Computed values

Ba2CuWO6(001) slab in I4/mmm, outermost layer half a plane of Ba, subsurface O / r2SCAN / surface energy: 1.01 J/m²
MnInF3(010) slab in P-1, outermost layer 2 F, subsurface Mn, from the bulk band edges / HSE06 / electron affinity: 2.36 eV
2-manganese tetraphosphide, arsenic-on-phosphorus substitution (As_P), site 2i at 0.3 0.65 0.42 / r2SCAN with HSE06 band edges / transition level above valence band (0/-1): 1.27 eV / transition level below conduction band (0/-1): 0.27 eV
olivine-type Mg2SnS4, magnesium-on-tin antisite defect (Mg_Sn) / r2SCAN with HSE06 band edges (remark: further charges may be stable) / transition level above valence band (+3/+2): 0.06 eV / transition level below conduction band (+3/+2): 3.19 eV / transition level above valence band (+2/-1): 1.07 eV / transition level below conduction band (+2/-1): 2.17 eV / transition level above valence band (-1/-2): 1.37 eV / transition level below conduction band (-1/-2): 1.87 eV
V2WO8 in Cm, tungsten self-interstitial (W_i) / r2SCAN with HSE06 band edges (remark: further charges may be stable) / transition level above valence band (+6/+5): 2.21 eV / transition level below conduction band (+6/+5): 0.45 eV
Ca3Cu2Zn2As4 in P-3m1, (01-13) surface, ending in Zn over As, from the bulk band edges / r2SCAN / electron affinity: 3.12 eV
Zn3Te2Se in Cc, lithium-on-zinc substitution (Li_Zn), site 4a at 0 0.08 0, in the growth that favours it most / r2SCAN+rVV10 with HSE06 band edges / formation energy with Fermi level in mid gap: -0.11 eV
Ca4(CN2)N2 in Pnma, silicon-on-nitrogen substitution (Si_N), site 4c at 0.45 0.25 0.13 / HSE06 (remark: further charges may be stable) / transition level above valence band (0/-1): 0.55 eV / transition level below conduction band (0/-1): 2.24 eV
wurtzite ZnO in P63mc, Li on Zn's site next to N on O's site / HSE06 (remark: the host may rearrange around Li_Zn–N_O(+4); a level of Li_Zn(0) may be missing; Li_Zn probably holds its hole too weakly here; the host may rearrange around N_O(+3)) / binding energy (positive if they attract) (Li_Zn(0) + N_O(+3) + h⁺ → Li_Zn–N_O(+4)): 2.95 eV
Sr2Zr7O16(0001) slab in R-3, outermost layer 3 O, subsurface 3 Zr / r2SCAN / calculated gap at face: 3.98 eV
Gd5In3O(001) slab in I4/mcm, outermost layer 2 Gd, subsurface InO and, on the other side, outermost layer GdIn2, subsurface 2 Gd / r2SCAN / mean surface energy: 1.10 J/m² / mean tensile surface stress averaged over directions: 0.7 N/m
La4Si2O7Se3 in I4_1/amd, selenium-on-oxygen antisite defect (Se_O), site 8e at 0 0.25 0.14, in the growth that favours it most / r2SCAN with HSE06 band edges / formation energy with Fermi level in mid gap: 1.67 eV
Hf2Ta2Al3(0001) slab in P6/mmm, outermost layer 3 Al, subsurface Ta / r2SCAN / work function: 4.48 eV
alpha-quartz silicon(IV) oxide, fluorine-carbon pair (F_O–C_O) / HSE06 (remark: C_O–F_O(+1) has rearranged away from the named sites; C_O–F_O(0) has rearranged away from the named sites) / transition level above valence band (+1/0): 1.46 eV / transition level below conduction band (+1/0): 6.32 eV
MgZnO2 in Pmc2_1, zinc monovacancy (V_Zn), in the growth that favours it most / r2SCAN with HSE06 band edges (remark: further charges may be stable) / formation energy with Fermi level in mid gap: 3.88 eV
AgPd(SO4)2(112) slab in C2/m, outermost layer O, subsurface O, from the bulk band edges / r2SCAN / electron affinity: 7.22 eV
Ba2ErCu4O8 in Cmmm, (110) surface, ending in CuO over O / r2SCAN / outer atoms move out from slab middle (Cu): -0.11 Å / outer atoms move out from slab middle (O): -0.17 Å
Rb2LiLa(BO3)2(010) slab in P2_1/c, outermost layer 2 O, subsurface B / r2SCAN / calculated gap at face: 3.04 eV
Sr2TeF2 in I4/mmm, interstitial hydrogen (H_i), in the growth that favours it most / r2SCAN with HSE06 band edges / formation energy with Fermi level at valence band top (charge +1): 0.95 eV / formation energy with Fermi level at valence band top (charge 0): 2.22 eV / formation energy with Fermi level at valence band top (charge -1): 3.80 eV
Li4InAsO6 in C2, silicon-on-arsenic substitution (Si_As) / r2SCAN with HSE06 band edges (remark: further charges may be stable) / zero phonon line (electron capture at charge 0): 3.27 eV / relaxation energy (electron capture at charge 0): 1.42 eV / mean phonon energy (electron capture at charge 0): 69 meV / lower bound on the Huang Rhys factor (electron capture at charge 0): 20.6 / classical barrier to nonradiative capture (electron capture at charge 0): 0.60 eV / emission peak if radiative (electron capture at charge 0): 1.84 eV
MgCN2 in R-3m, interstitial H, in the growth that favours it most / r2SCAN with HSE06 band edges / formation energy with Fermi level at valence band top (charge +1): 0.10 eV / formation energy with Fermi level at valence band top (charge 0): 3.05 eV / formation energy with Fermi level at valence band top (charge -1): 5.15 eV
GdTa0.625Nb0.375O4 in C2/c, random alloy / r2SCAN / volume: 12.7 Å³ per atom
Zn2Sn2AsP3 in C2, phosphorus monovacancy (V_P), site 4c at 0.25 0.26 0.77 / r2SCAN with HSE06 band edges (remark: further charges may be stable) / unpaired electrons (charge +1): 0.00 / unpaired electrons (charge 0): 1 / unpaired electrons (charge -1): 0.00
Bi2TeO6 in P2_1/c, tellurium monovacancy (V_Te) / r2SCAN with HSE06 band edges / transition level above valence band (+4/+3): 0.01 eV / transition level below conduction band (+4/+3): 4.90 eV / transition level above valence band (-2/-3): 2.15 eV / transition level below conduction band (-2/-3): 2.77 eV / transition level above valence band (-3/-6): 2.77 eV / transition level below conduction band (-3/-6): 2.14 eV